Q: What does PBEsol + Boltzmann transport with a constant mean free path give for AlB2-type TaB$_2$ (geometry optimized at the r²SCAN level) (remark: the same calculation in r2SCAN missed its lab check)?
A: The ordinary low-field Hall coefficient R$_H$ for B ∥ a at 295 K (negative for electrons) is -1.32 ×10⁻¹⁰ m³/C, the 295 K low-field ordinary Hall coefficient (B along c, electrons negative, holes positive) is -0.797 ×10⁻¹⁰ m³/C and the direction-averaged ordinary low-field Hall coefficient R$_H$ at 295 K (negative for electrons) is -1.14 ×10⁻¹⁰ m³/C.